DFT-PBEsol run on rhombohedral Ag5Pd (R32), on the lattice of Ag5In finished: DOS within ~0.2 eV of EF = 0.298 states/eV per atom
HSE12s run on CrSi2-type Ge2Ta, at 15 GPa finished: DOS within ~0.2 eV of EF = 0.304 states/eV per atom
optPBE-vdW run on rhombohedral Ca2CuZn (R3m) finished: DOS within ~0.2 eV of EF = 0.681 states/eV per atom, mean magnitude of the group velocity on the Fermi surface = 5.032 10⁵ m/s
vdW-DF3-opt2 run on MnP-type PW, +4.5% biaxial strain in the (001) plane, other dimensions held finished: DOS within ~0.2 eV of EF = 0.532 states/eV per atom, strain energy per atom = 71.33 meV per atom, mean in-plane normal stress in the tension-positive convention = 16.09 GPa
AM05 run on rhombohedral Rh (R-3m) finished: DOS within ~0.2 eV of EF = 1.516 states/eV per atom, mean magnitude of the group velocity on the Fermi surface = 4.021 10⁵ m/s
DFT (LDA) run on Heusler FeCo2Ge (Fm-3m) finished: DOS within ~0.2 eV of EF = 1.497 states/eV per atom, mean magnitude of the group velocity on the Fermi surface = 1.804 10⁵ m/s, spin polarisation near the Fermi level = -71.26 %, largest single-site spin moment (m_max) = 2.518 Bohr magnetons
DFT-r2SCAN run on monoclinic AlAsGa3N3 (Pm), on the lattice of In3AlN3As finished: DOS within ~0.2 eV of EF = 0.069 states/eV per atom
DFT-PBEsol run on tetragonal CeGa6Pd (P4/mmm) (remark: doubtful) finished: DOS within ~0.2 eV of EF = 1.010 states/eV per atom
DFT-HSE06 run on tetragonal Ge2Sn (I41/amd) finished: DOS within ~0.2 eV of EF = 0.015 states/eV per atom
DFT-r2SCAN run on tetragonal GeTi3 (I4/mmm) finished: DOS within ~0.2 eV of EF = 0.876 states/eV per atom, mean magnitude of the group velocity on the Fermi surface = 2.723 10⁵ m/s, Drude ħω_p (rms average over x, y and z) = 3.717 eV, bare in-plane plasma frequency ωp,ab = 3.997 eV, c-axis Drude plasma frequency = 3.082 eV, ⟨ρλ⟩ (orientational average) = 12.31 10⁻¹⁶ Ω m²
DFT (LDA) run on cubic CuPdV6 (Pm-3) finished: DOS within ~0.2 eV of EF = 1.482 states/eV per atom
LDA (VWN) run on Pt3Te2 (R32) finished: DOS within ~0.2 eV of EF = 0.323 states/eV per atom
r2SCAN+rVV10 run on hexagonal MoPtTe4 (P-6m2) finished: DOS within ~0.2 eV of EF = 0.431 states/eV per atom
DFT-PBEsol run on orthorhombic Mo3Ti5 (Pmm2) finished: DOS within ~0.2 eV of EF = 1.504 states/eV per atom
DFT-PBEsol run on tetragonal RuTi2Zn (P4/mmm), +2% uniaxial strain along [001], other dimensions held finished: DOS within ~0.2 eV of EF = 0.458 states/eV per atom, mean magnitude of the group velocity on the Fermi surface = 3.159 10⁵ m/s, strain energy per atom = 3.555 meV per atom, uniaxial tensile stress (negative in compression) = 3.740 GPa
DFT-PBEsol run on orthorhombic GaMgRu (Pmmm), +0.8% biaxial strain in the (100) plane finished: DOS within ~0.2 eV of EF = 0.642 states/eV per atom, mean magnitude of the group velocity on the Fermi surface = 4.272 10⁵ m/s, strain energy per atom = 1.232 meV per atom, mean in-plane normal stress in the tension-positive convention = 1.055 GPa